[r2SCAN+rVV10, from the optical spectrum] SrIrIn2 (space group Cmcm): Drude plasma energy ħω_p = 4.24 eV
[r2SCAN+rVV10, from the optical spectrum] DyNi2In (space group Pmma): Drude plasma energy ħω_p = 4.07 eV
[r2SCAN+rVV10, from the optical spectrum] Sm2InGe2 (space group P4/mbm): Drude plasma energy ħω_p = 3.46 eV
[r2SCAN, from the optical spectrum] trivanadium heptoxide (V3O7) (space group I4/mmm): Drude plasma energy ħω_p = 1.72 eV
[r2SCAN+rVV10, from the optical spectrum] In3Te2Se2 (space group C2/m): Drude plasma energy ħω_p = 3.47 eV
[r2SCAN, from the optical spectrum] ScZr (space group P-6m2): Drude plasma energy ħω_p = 3.35 eV
[r2SCAN, from the optical spectrum] Mg2Sn9O13 (space group C2/m): Drude plasma energy ħω_p = 3.16 eV
[r2SCAN+rVV10, from the optical spectrum] YNi2Ge2 (space group I4/mmm): Drude plasma energy ħω_p = 4.97 eV